COOH(ads) on Ru(0001) at a preadsorbed dmpd coverage of 1.3 nm⁻² (1.59 nm² cell, dmpd: 2,4-dimethylpentadienyl) was studied in r2SCAN+rVV10//rev-vdW-DF2 (remark: the same calculation in rev-vdW-DF2 missed its lab check on clean surfaces; the clean surface's cell may differ in width), where its change in adsorbate binding energy from the clean surface (positive = weakened, negative = strengthened) equals -0.07 eV. Within RPBE//rev-vdW-DF2, NH3 adsorbed on a (321) molybdenum surface already carrying 1.8 acetylacetonate groups per square nanometer (1.67 nm² cell, acac: acetylacetonate) (remark: the same calculation in rev-vdW-DF2 missed its lab check on clean surfaces; the layer has a lower arrangement that the search missed; the clean surface's cell may differ in width) is found to have a change in adsorbate binding energy from the clean surface (positive = weakened, negative = strengthened) of 0.04 eV. Within rev-vdW-DF2, I adsorbed as a single atom on Rh(111) carrying 2.5 CH3C(NCH3)2 fragments/nm² (1.57 nm² cell, Me-amd: N,N'-dimethylacetamidinate) (remark: this method missed its lab check on clean surfaces; the clean surface's cell may differ in width) is found to have a change in adsorbate binding energy from the clean surface (positive = weakened, negative = strengthened) of -0.03 eV. atomic I adsorbed on Ir(111) precovered with 2.5 Me-amd per nm² (1.61 nm² cell, Me-amd: N,N'-dimethylacetamidinate) was studied in rev-vdW-DF2 (remark: this method missed its lab check on clean surfaces; the clean surface's cell may differ in width), where its change in adsorbate binding energy from the clean surface (positive = weakened, negative = strengthened) equals 0.15 eV. SiH3SiH2 adsorbed on Si-terminated Mo3Si(110) precovered with 7.4 Br per nm² (slab area 1.35 × 10⁻¹⁴ cm² per cell) was studied in RPBE//rev-vdW-DF2 (remark: the same calculation in rev-vdW-DF2 missed its lab check on clean surfaces; the layer rearranges into a higher form than its reference, and a lower one may exist; an adsorbed state may be short-lived; an adsorbate has partly split), where its change in adsorbate binding energy from the clean surface (positive = weakened, negative = strengthened) equals 2.37 eV.